Computed values

## δ-ZnCl₂(100) surface, reaction Zn(SMe2)2* + 2 Cl* → Zn vacancy + ZnCl2(SMe2)2(g) at a top Zn atom (originally bonded to 4 Cl), 1.82 nm² cell
r2SCAN+rVV10 results
remark: not checked against measurements; a state may be metastable
etch product desorption energy: 1.84 eV

## amorphous LaAlO3, reaction Al-O + CH3OH → Al-OCH3 + H-O of one molecule with one Al-O bond, at one 1.81 Å bond picked as typical, with the attacked Al bonded to 4 O, and the leaving O to 2 Al and 2 La at angles of 94°, 97° and 158° to the bond
PBE0-D3(BJ) on r2SCAN+rVV10 geometries results
remark: the same calculation in r2SCAN+rVV10 missed its lab check on reaction energies; a learned potential made the glass; other bonds change too; the search is unsure in glasses with a metal; the attacked bond doesn't fully break
reaction energy relative to the gas-phase molecule and the pristine glass (negative = exothermic): 1.62 eV

## monoclinic HfO2 (space group P21/c), S on O's site next to Si on Hf's site, charge -1, spin 1/2, on the O site with 4 Hf at a mean 2.20 Å, about C1 symmetry, nucleus: O with 3 Hf at 2.04 to 2.18 Å, 4.84 Å from the atom with the most spin
hybrid DFT (HSE06) results
remark: this charge is never the stable one
¹⁷O principal hyperfine coupling constant (smallest in magnitude): -7.80 MHz
¹⁷O A-tensor eigenvalue of intermediate magnitude: -8.04 MHz
¹⁷O HFC principal value Aii (greatest in magnitude): -15.7 MHz
core contribution to the ¹⁷O Fermi contact term: 1.88 MHz

## a-InGaZnO (In:Ga:Zn = 1:1:2), Zn atom (bonded to 4 O; 2.40 Å from the defect) at interstitial H (charge +1; as a hydroxyl; nearest metals Zn at 2.4 Å, Zn at 2.4 Å, Zn at 2.5 Å, In at 2.7 Å and Zn at 2.8 Å)
LAK on r2SCAN geometries results
remark: such values missed their lab check; a learned potential made the glass; includes a lasting rearrangement of the glass
⁶⁷Zn NMR quadrupolar coupling parameter C_Q: -19.9 MHz

## PtAl (space group P2₁3), rearranged defect that replaces one Al with N
DFT (r2SCAN) results
relaxation volume V_rel calculated with a supercell of 216 lattice sites: 3.1 Å3
minimum interatomic distance between the defect atom and Al: 1.88 Å
QTAIM charge of the N defect atom: -2.34 e

## a Ge vacancy near the interface of Al2O3 on Ge(001), 4.7 Å into the Ge from interface 1, the upper (001) face of Ge against Al2O3, at a site bonded to 4 Ge
hybrid DFT (HSE06) results
remark: one site in one model; shallow levels aren't counted
stable charge state q for EF = EV (Ge): -2 e
most stable charge state for a Fermi level at the Ge conduction-band edge: -3 e

## a-InGaZnO (In:Ga:Zn = 3:2:1), O atom (bonded to 2 In and 1 Ga; 3.20 Å from the defect) at an O vacancy (charge +2; the missing O was bonded to 4 In; nearest metals In at 2.3 Å, In at 2.4 Å, In at 2.6 Å, In at 2.7 Å and Ga at 3.3 Å)
HSE06 on r2SCAN geometries results
remark: such values missed their lab check; a learned potential made the glass; the structure isn't a minimum in HSE06
¹⁷O quadrupolar coupling constant C_Q: 5.89 MHz

## low quartz (silica), S_O–V_Si center, charge 0, C1 symmetry, local vibrational mode: the highest of 2, mostly of atoms other than the defect's S, in a phonon gap
DFT (r2SCAN) results
remark: its lab check passed, but had no case like this; the defect's name may not fit its relaxed structure
ω_harm: 974 cm^-1
ω_harm (³²S → ³⁴S at the defect S atom): 973 cm^-1

## B4 zinc oxide, Ag_Zn–N_O center, charge 0, spin 1, about C1 symmetry, nucleus: N with 3 Zn at 1.97 to 2.08 Å and 1 Ag at 2.02 Å, part of the defect and with the most spin
hybrid DFT (HSE06) results
remark: the ground state is unsure
local p-channel spin population (PAW-sphere projection): 0.713 electrons

## gaseous Y2(OtBu)2(C5H5)4 in the saturated vapor over solid Y2(OtBu)2(C5H5)4, molecular crystal, space group P21/c, 2 formula units per primitive cell, hypothetical packing copied from the Er analogue
r2SCAN+rVV10//rev-vdW-DF2 results
remark: the same calculation in rev-vdW-DF2 missed its lab check on differences between like compounds; melting and decomposition are ignored; a very soft mode may overstate the entropy and pressure
yi at T_sat(1 Torr): 0.048

## (111)A-oriented GaAs with a clean 2×2 surface, reaction Zn(CH3)2(g) → ZnCH3* + CH3* (dissociative adsorption; ZnCH3 goes to the As atom and CH3 to the Ga atom) at two bonded surface atoms (bare Ga and bare As), 1.66 nm² cell
r2SCAN+rVV10 results
remark: not checked against measurements
ΔE_ads before reaction (negative if bound): -0.50 eV
reaction energy relative to the separated reactants: -1.72 eV

## polar Pca2₁ ZrO₂ with cation-site Y and anion-site Cl fractions of 3.12% and 1.56% respectively, stress-free, one quasi-random Zr31YO63Cl cell, uniform polarization reversal with oxygen crossing the cation planes, through Pbcm
r2SCAN+rVV10 results
mean anion travel with respect to the cation sublattice: 0.683 Å
effective charge of an anion over its travel: -2.02 e

## the gas-phase addition OsO4 + CH3OH → OsO3(CH3O)(OH)
r2SCAN-D4//ωB97X-D3(BJ) results
remark: not checked against measurements
molar reaction enthalpy ΔrH at T = 298 K: 44.0 kJ/mol

## rock-salt magnesium oxide, point defect Cr_Mg, net spin 3 μB at charge +1 and 4 μB at charge 0
DFT (r2SCAN) results
remark: such values missed their lab check
PL FWHM (0 K, hole capture, initial charge 0): 0.74 eV

## Si₂N₂O (disilicon dinitride oxide) (space group Cmc2₁), point defect Mn_Si, charge +1, spin 1, about C1 symmetry, nucleus: N with 1 Mn at 1.76 Å and 2 Si at 1.76 Å, 1.76 Å from the atom with the most spin, the higher in isotropic coupling's size of 2 such
hybrid DFT (HSE06) results
remark: the sign means little, as η is near 1
¹⁴N quadrupole coupling constant e²qQ/h: 1.75 MHz
electric field gradient asymmetry parameter: 0.92

## amorphous In-Zn mixed oxide with a molar In-to-Zn ratio of 5:1, O atom (bonded to 3 In and 1 Zn; 3.03 Å from the defect) at an O vacancy (charge 0; the missing O was bonded to 1 In and 2 Zn; nearest metals Zn at 1.6 Å, Zn at 1.6 Å, In at 1.8 Å, In at 3.1 Å and In at 3.6 Å)
DFT (r2SCAN) results
remark: not checked against measurements; a learned potential made the glass; with the core hole its sign may differ
ΔEB(O 1s, initial state) with respect to the pristine-film O average: 0.12 eV
O 1s BE shift (initial state only, same atom, defective minus pristine): 0.00 eV

## beryllium-doped AlP (F-43m) with a dopant concentration of 7.6×10²⁰ atoms/cm³ (3.12% of the aluminum replaced), periodic array of neutral dopants, at the undoped r2SCAN lattice, no spin-orbit coupling
HSE06 on r2SCAN geometries results
remark: this method missed its lab check
rigid-band optical mass of the undoped host at the same hole density: 0.616 mₑ
unscreened plasma energy Ep for an equal density of holes in the frozen band structure of the undoped crystal: 1.30 eV

## interstitial H near the interface of HfO2/SiO2 on Si0.75Ge0.25(001) strained to Si, 0.0 Å into the Si0.75Ge0.25 from interface 1, the upper (001) face of Si0.75Ge0.25 against SiO2, bonded to 1 Ge + 1 Si at charge +1, bonded to 1 Si at charge -1
DFT (r2SCAN) results
remark: one site in one model; shallow levels aren't counted
stable charge state q at EF = EV (Si₀.₇₅Ge₀.₂₅): 1 e
lowest-energy charge state with the Fermi level at the Si₀.₇₅Ge₀.₂₅ CBM: -1 e

## one extra Y atom in amorphous SiC:H containing 42% H, charge +3, Fermi level at mid-gap, mean over cells' lowest sites
r2SCAN+rVV10 on r2SCAN geometries results
remark: not checked against measurements; the glass is a bond-switching model; the glass settled further in some cells
solution energy relative to bulk Y: 3.85 eV
incorporation energy relative to an isolated Y atom: -0.48 eV

## cubic boron nitride, substitutional vanadium on the boron site, charge -1, spin 3/2, about C3v symmetry, nucleus: N with 4 B at 1.56 to 1.59 Å, 3.01 Å from the atom with the most spin, mean of 3 alike
PBEsol on HSE06 geometries results
isotropic ¹⁴N hfcc: 3.71 MHz
¹⁴N anisotropic hyperfine constant b (A∥ = a + 2b): 0.17 MHz
¹⁴N quadrupole coupling constant e²qQ/h: 0.24 MHz
net spin within the atom's Voronoi cell: 0.006 electrons

## Os₂Al₃ (space group I4/mmm), freestanding 0.88-nm-thick (110)-oriented thin film, 4 atomic layers, 300 K, current along [1-10]
PBEsol + non-self-consistent spin-orbit coupling on rescaled r2SCAN geometries results
remark: not checked against measurements
G_ball/W: 6.26 G₀/nm
ballistic Landauer conductance per cross-sectional area G/A: 0.552 ×10¹⁵ S/m²
area-normalized ballistic conductance relative to bulk: 0.996
conductivity relative to bulk at the same constant relaxation time: 0.474

## HfZrO₄ (HZO) (space group Pc), Y_Hf–Y_Zr center, polar orthorhombic phase, Hf and Zr in alternate (001) planes, charge -1, spin 1/2, about C1 symmetry, nucleus: Y with 7 O at 2.20 to 2.34 Å, part of the defect, 3.9 Å from the atom with the most spin
hybrid DFT (HSE06) results
remark: this charge is never the stable one
net spin within the atom's Voronoi cell: -0.001 electrons

## bare WC(0001), ending in W, ordered monolayer of the phosphonic acid C12H27O3P (R-PO(OH)2 → RPO3H* + ½ H2, R = dodecyl), 3.9 molecules per nm², 2 per cell
optB88-vdW on rev-vdW-DF2 geometries results
remark: this kind of calculation missed its lab check; such changes were mostly too negative; noisy by about 0.05 eV
work function change upon coating: -2.74 eV

## amorphous In-Ga-Zn oxide (In:Ga:Zn = 4:1:1), In atom (bonded to 6 O at 2.12 to 2.28 Å) (the higher in coupling of 2 such), defect-free, quenched sample 6
DFT (r2SCAN) results
remark: such values missed their lab check, which had only other elements; a learned potential made the glass
¹¹⁵In NQCC (C_Q): 170 MHz
quadrupolar asymmetry parameter ηQ: 0.78

## an adlayer of NH2 on Al/Cu-terminated η2-CuAl(001) (axes b < c < a), 1.23 nm² cell
rev-vdW-DF2 results
WF at 0.8 per nm²: 3.81 eV
average net Bader charge on each adsorbate at 0.8 nm^-2: -0.85 e

## Ni₃Si (trinickel silicide) (space group Pm3̄m), bound Br–vacancy pair, with the vacancy on the Ni site,, Br next to 11 Ni and 1 Si, one Si atom moved from its own site to a site of Ni, including the vacancy's formation, Br taken from Br2 gas, removed Ni referred to the pure element
DFT (r2SCAN) results
remark: not checked against measurements
heat of solution without zero-point correction: 4.80 eV
heat of solution with zero-point correction: 4.81 eV

## bare Cu(100) surface, C atom (in C6H5CoO; bonded to O and Co, and to 2 Cu of the surface) of the adsorbed product of the step CoCp(CO)2 → Co(C5H5)(CO)* + CO*, coverage 0.99 per nm²
PBEsol ΔSCF on r2SCAN+rVV10 geometries results
remark: not checked against measurements; the product may have lower forms
C 1s binding energy plus the adsorbate-free surface's work function, minus the 1s binding energy of C bonded to O and Co in gas-phase CoCp(CO)2: -2.43 eV

## clean InP(110), reaction CBr4(g) → CBr3* + Br* (dissociative adsorption; CBr3 goes to the P atom and Br to the In atom) at two top atoms that face each other across a trough (bare In and bare P), 1.47 nm² cell
RPBE//r2SCAN+rVV10 results
remark: not checked against measurements
ΔE_ads before reaction (negative if bound): 0.10 eV
reaction energy ΔE, separated reactants → product, at the most favorable site found: -0.68 eV

## bare Pd(111) surface, Si atom (in Cl3Si; bonded to 3 Cl, and to 3 Pd of the surface) of reacted Si2Cl6 (split into Cl3Si (on Pd), 2 × Cl (on Pd) and ClSi (on Pd)), coverage 0.95 per nm²
PBEsol ΔSCF on r2SCAN+rVV10 geometries results
remark: its lab check passed, but had no case like this; other products may be lower
Si 2p3/2 binding energy (referenced to the Fermi level, calibrated to one measured line): 101.07 eV

## β-Ga2O3 (space group C2/m), Mg on Ga's site next to interstitial Ga, in its lowest form at each charge
hybrid DFT (HSE06) results
remark: not checked against measurements
relaxation volume for q = +2, EF at the VBM: 11.3 Å3
relaxation volume for q = +2, EF at the CBM: 26.2 Å3
strain derivative of the defect formation energy, dE_f/dε, for biaxial tension in the (001) plane, q = +2, EF at the VBM: -58 meV/%
strain sensitivity of the charged-state formation energy at the VBM, q = +2, uniaxial tensile stress along [100], signed per unit tensile strain: -58 meV/%

## solid Fe(C8H13O3)3 (C8H13O3 has SMILES CC([O-])=CC(=O)OC(C)(C)C), molecular crystal, space group P21/c, 4 formula units per primitive cell
r2SCAN-D4//rev-vdW-DF2 results
remark: the same calculation in rev-vdW-DF2 missed its lab check on differences between like compounds
sublimation energy excluding zero-point and thermal contributions: 144.2 kJ/mol
enthalpy of sublimation at 298 K, estimated as the static sublimation energy minus 2RT: 139.3 kJ/mol
D4 dispersion contribution to the static sublimation energy: 102.1 kJ/mol

## cation-codoped polar orthorhombic HfO₂ containing La (9.38% of cation sites) and V (9.38% of cation sites), stress-free, one quasi-random Hf26La3V3O64 cell
r2SCAN+rVV10 results
remark: the polar phase is strongly distorted
effective coordination number of La: 6.8
mean bond length at La sites: 2.385 Å
effective coordination number of Hf: 6.2
mean bond length at Hf sites: 2.116 Å
effective coordination number of V: 4.5
mean bond length at V sites: 1.807 Å